DFT results

zinc monosulfide (ZnS) (P63/mmc) by HSE06@PBE => calculated band gap 1.36 eV [measured: ZnS (cubic, F-43m): band gap = 3.8 eV (single crystal)]